Computed values

Calculations on Al6Co2NiRh3 (Immm) with HSE06 (remark: doubtful: the cells may be in different spin or electronic states, so their differences needn't come from the stated change) yield an energy of mixing from Rh5NiAl6 and Co5NiAl6 in the Immm structure of 52.34 meV/atom.